Computed values

## Fe3GeH (Pm-3m)
PBE results
mean atomic volume: 10 Å³/atom

## manganese(IV) oxide (Fd-3m)
r2SCAN+U results
shear modulus μ: 75.4 GPa
E: 185 GPa

## Gd2RhPd3Sn2 (P-4m2)
PBE results
magnetization M: 0.0 μ_B/atom

## CrLa2NiO6 (P21/c)
r2SCAN+U results
ρ: 6.82 g/cm^3
energy relative to competing phases: -9 meV per atom